{"compound": "SrHf(AsO4)2", "space_group": "C2/m", "method": "DFT-r2SCAN", "electron mass (along b) [m_e]": 0.51, "electron mass (along a) [m_e]": 0.90, "electron mass (normal to the ab plane) [m_e]": 4.0}
{"compound": "SrCuN", "space_group": "C2/c", "method": "DFT-r2SCAN", "electron mass (at 3° from the normal to the bc plane) [m_e]": 0.16, "electron mass (at 3° from c) [m_e]": 0.35, "electron mass (along b) [m_e]": 0.46}
{"compound": "CuFeAlO4", "space_group": "C2221", "method": "r²SCAN+U", "electron mass (along a) [m_e]": 7.2, "electron mass (along c) [m_e]": 16}
{"compound": "AgC3O2N4H3", "space_group": "P-1", "method": "r²SCAN+rVV10", "electron mass (at 19° from the normal to the ab plane) [m_e]": 1.9, "electron mass (at 18° from b) [m_e]": 4.8, "electron mass (at 29° from a) [m_e]": 5.3}
{"compound": "Cs2Hg3Se4", "space_group": "Ibam", "method": "r²SCAN+rVV10", "electron mass (along c) [m_e]": 0.19, "electron mass (along a) [m_e]": 0.26, "electron mass (along b) [m_e]": 0.31}
{"compound": "C2H8Cl6CuNZr", "space_group": "P21/c", "method": "r²SCAN+rVV10", "electron mass (at 4° from a) [m_e]": 7.0, "electron mass (along b) [m_e]": 9.1}
{"compound": "Cd4Te3O11(TeO3)", "space_group": "P-1", "method": "DFT-r2SCAN", "electron mass (at 9° from a) [m_e]": 0.48, "electron mass (at 15° from [01−1]) [m_e]": 0.60, "electron mass (at 26° from [011]) [m_e]": 3.3}
{"compound": "CsNbO(P2O7)", "space_group": "P21/c", "method": "DFT-r2SCAN", "electron mass (along a) [m_e]": 2.4}
{"compound": "RbTiBr5", "space_group": "Imm2", "method": "r²SCAN+rVV10", "electron mass (along a) [m_e]": 4.6, "electron mass (along c) [m_e]": 39}
{"compound": "Cs2PdC2", "space_group": "P-3m1", "method": "DFT-r2SCAN", "electron mass (in the ab plane) [m_e]": 1.2, "electron mass (along c) [m_e]": 0.26}
{"compound": "C10H17O2PS", "space_group": "C2", "method": "r²SCAN+rVV10", "electron mass (at 21° from the normal to the ab plane) [m_e]": 1.6, "electron mass (at 13° from [10−1]) [m_e]": 3.4, "electron mass (along b) [m_e]": 4.7}
{"compound": "TlAgCuBr3", "space_group": "P21/m", "method": "r²SCAN+rVV10", "electron mass (along b) [m_e]": 0.36, "electron mass (at 3° from [101]) [m_e]": 0.37, "electron mass (at 5° from [10−1]) [m_e]": 0.91}
{"compound": "NaTlNpS3", "space_group": "P21/m", "method": "r²SCAN+rVV10", "electron mass (along b) [m_e]": 3.5, "electron mass (normal to the bc plane) [m_e]": 19}
{"compound": "SrRuO4", "space_group": "I41/amd", "method": "DFT-r2SCAN", "electron mass (in the ab plane) [m_e]": 10, "electron mass (along c) [m_e]": 7.4}
{"compound": "Cs2VCl4F2", "space_group": "C2/m", "method": "r²SCAN+U+rVV10", "electron mass (at 19° from the normal to the bc plane) [m_e]": 46}
{"compound": "Na3PdGa3O8", "space_group": "R-3m", "method": "DFT-r2SCAN", "electron mass (in the ab plane) [m_e]": 0.80, "electron mass (along c) [m_e]": 2.0}
{"compound": "Na3Ni2OsO6", "space_group": "C2/m", "method": "r²SCAN+U", "electron mass (along a) [m_e]": 0.94, "electron mass (along b) [m_e]": 0.95}
{"compound": "C9H8N2O7", "space_group": "Fdd2", "method": "r²SCAN+rVV10", "electron mass (along c) [m_e]": 9.2, "electron mass (along a) [m_e]": 12, "electron mass (along b) [m_e]": 13}
{"compound": "NaBe2AsH2", "space_group": "P21/m", "method": "DFT-r2SCAN", "electron mass (at 10° from c) [m_e]": 0.50, "electron mass (along b) [m_e]": 0.65, "electron mass (at 10° from the normal to the bc plane) [m_e]": 2.6}
{"compound": "MgNbMoO6", "space_group": "P42nm", "method": "r²SCAN+U", "electron mass (in the ab plane) [m_e]": 2.7, "electron mass (along c) [m_e]": 1.6}
{"compound": "K2UBrCl6", "space_group": "P1", "method": "r²SCAN+U", "electron mass (at 2° from b) [m_e]": 4.7, "electron mass (at 5° from [10−1]) [m_e]": 34}
{"compound": "C14H26N2O8", "space_group": "C2", "method": "r²SCAN+rVV10", "electron mass (along c) [m_e]": 3.2}
{"compound": "LiAg5Br2Cl4", "space_group": "Amm2", "method": "r²SCAN+rVV10", "electron mass (along a) [m_e]": 0.29, "electron mass (along b) [m_e]": 0.34, "electron mass (along c) [m_e]": 0.35}
{"compound": "C11H14N4", "space_group": "P-1", "method": "r²SCAN+rVV10", "electron mass (at 6° from the normal to the bc plane) [m_e]": 13, "electron mass (at 7° from [01−1]) [m_e]": 20, "electron mass (at 2° from [011]) [m_e]": 24}